Formula & Space group & Case & Method & Surface energy σ [J/m^2] \\
\hline
Cs$_2$SrF$_4$ & I4/mmm & (110) facet & r2SCAN+rVV10 & 0.4 \\